First-principles data

- orthorhombic Sc2Mg (space group Cmcm): hybrid DFT (HSE06) energy of formation 0.0 eV/atom
- MoCu2 (space group R-3m): DFT-PBEsol energy of formation 0.3 eV/atom
- NaLiSe (space group R-3m): hybrid DFT (HSE06) energy of formation -1.2 eV/atom
- SrCa2TeSe2 (space group Cm): mBEEF (remark: doubtful: it includes the strain energy of another functional's geometry) energy of formation -2.1 eV/atom
- orthorhombic LaZn2AlGe (space group Imm2): PBEsol+D3(BJ) energy of formation -0.5 eV/atom
- monoclinic TiSn2S2Se4 (space group C2/m): DFT (LDA) (remark: doubtful: it includes the strain energy of another functional's geometry) energy of formation -0.6 eV/atom
- tetragonal Ag3Co (space group I4/mmm): DFT (LDA) (remark: not the ground state; doubtful: it includes the strain energy of another functional's geometry) energy of formation 0.4 eV/atom
- orthorhombic HfRhNiCu (space group Pmmm): DFT-PBEsol energy of formation -0.6 eV/atom